Simulation summary

Within r2SCAN-D4//ωB97X-D3(BJ), gaseous InCl(OEt) (name: chloro(ethoxo)indium) (remark: not checked against measurements) is found to have a first vertical ionization energy of 8.44 eV, a vertical electron affinity of 2.16 eV, an adiabatic electron affinity of 2.83 eV and a negative-ion vertical detachment energy of 3.18 eV. gaseous Fe(C4H6)(CO)2 (name: (butadiene)dicarbonyliron) was studied in B2GP-PLYP-D3(BJ)//ωB97X-D3(BJ) (remark: not checked against measurements; a ground state's spin is unsure; spin-contaminated), where its first vertical ionization energy equals 7.73 eV, its ionization energy (adiabatic) equals 6.39 eV, its vertical electron affinity equals 0.74 eV and its adiabatic electron affinity equals 1.94 eV. gaseous SI2 (name: sulfur diiodide) was studied in r2SCAN-D4//ωB97X-D3(BJ) (remark: not checked against measurements), where its first vertical ionization energy equals 8.41 eV, its vertical electron affinity equals 1.48 eV, its adiabatic electron affinity equals 2.38 eV and its negative-ion vertical detachment energy equals 2.94 eV. Within PBE0-D3(BJ)//ωB97X-D3(BJ), gaseous SbH (name: antimony monohydride) (remark: not checked against measurements) is found to have a first vertical ionization energy of 8.71 eV, an ionization energy (adiabatic) of 8.71 eV, a vertical electron affinity of 1.23 eV, an adiabatic electron affinity of 1.24 eV and a negative-ion vertical detachment energy of 1.23 eV. gaseous TeOF4 (name: tetrafluorooxotellurium) was studied in B2GP-PLYP-D3(BJ)//ωB97X-D3(BJ) (remark: not checked against measurements), where its first vertical ionization energy equals 12.87 eV, its ionization energy (adiabatic) equals 11.98 eV, its vertical electron affinity equals 2.17 eV and its negative-ion vertical detachment energy equals 5.07 eV. Within B2GP-PLYP-D3(BJ)//ωB97X-D3(BJ), gaseous CF2 (name: difluorocarbene) is found to have a first vertical ionization energy of 12.11 eV, an ionization energy (adiabatic) of 11.24 eV and an adiabatic electron affinity of 0.24 eV. Within ωB97M-V//ωB97X-D3(BJ), gaseous Pt(cod) (name: (1,5-cyclooctadiene)platinum) (remark: not checked against measurements) is found to have a first vertical ionization energy of 7.45 eV, an ionization energy (adiabatic) of 5.85 eV, a vertical electron affinity of 0.54 eV, an adiabatic electron affinity of 0.60 eV and a negative-ion vertical detachment energy of 0.58 eV. gaseous SiH2(NEt2)2 (name: bis(diethylamino)silane (BDEAS)) was studied in PBE0-D3(BJ)//ωB97X-D3(BJ) (remark: not checked against measurements), where its first vertical ionization energy equals 7.51 eV and its ionization energy (adiabatic) equals 7.30 eV. Within ωB97M-V//ωB97X-D3(BJ), gaseous Se(OH)(OEt) (name: ethoxo(hydroxo)selenium) (remark: not checked against measurements) is found to have a first vertical ionization energy of 8.81 eV, an ionization energy (adiabatic) of 8.32 eV and an adiabatic electron affinity of 0.71 eV. Within r2SCAN-D4//ωB97X-D3(BJ), gaseous TeHI (name: hydridoiodotellurium) (remark: not checked against measurements) is found to have a first vertical ionization energy of 8.32 eV, an ionization energy (adiabatic) of 8.36 eV and an adiabatic electron affinity of 2.09 eV. gaseous TiF4(SMe2) (name: (dimethyl sulfide)tetrafluorotitanium) was studied in B2GP-PLYP-D3(BJ)//ωB97X-D3(BJ) (remark: not checked against measurements), where its first vertical ionization energy equals 10.02 eV, its adiabatic ionisation potential (AIP) for forming the cation as weakly bound fragments equals 8.87 eV, its vertical electron affinity equals 0.42 eV, its adiabatic electron affinity equals 1.33 eV and its negative-ion vertical detachment energy equals 2.13 eV. gaseous Ni(C2H4) (name: (ethylene)nickel) was studied in PBE0-D3(BJ)//ωB97X-D3(BJ) (remark: not checked against measurements), where its first vertical ionization energy equals 6.64 eV, its ionization energy (adiabatic) equals 6.49 eV and its vertical electron affinity equals 0.28 eV.